MnV2S6 in C2/m, No. 12, two-dimensional (2D) nanosheet, 1 monolayer
functional: LDA
remark: doubtful: it includes the strain energy of another functional's geometry
formation energy: -0.85 eV per atom

CdZnSSe in Pm, No. 6, bismuth on the sulfur site (BiS) (site 1 of 4), with 12.5% bismuth
functional: LDA
remark: doubtful: the moment doesn't fit the electron count, so bands are partly filled on this k-mesh
calculated gap between filled and empty levels: 0.000 eV

RhPd8 in I4/mmm, No. 139, (110) facet, d_slab = 11.6 Å
functional: HSE06
work function: 5.08 eV

Cd4HgSeTe4 in Cm, No. 8
functional: Stillinger-Weber (force field)
bulk modulus: 44 GPa

SrCu2Sn in R-3m, No. 166, (11-20) facet, d_slab = 8.9 Å
functional: HSE06
calculated band gap: 0.00 eV

Ta5Ru6Ni in Immm, No. 71, (001) facet, d_slab = 19.1 Å
functional: r2SCAN
mean distance to the nearest neighbour: 2.613 Å
distance between the film's outermost nuclei: 17.54 Å
shortest distance between two atoms: 2.510 Å

CaPd2Au4 in I4/mmm, No. 139
functional: rev-vdW-DF2
remark: doubtful: it includes the strain energy of another functional's geometry
formation energy: -0.42 eV per atom

Hf2ZnC in R-3m
functional: r2SCAN
density of states within about 0.4 eV of the Fermi level: 0.384 states/eV per atom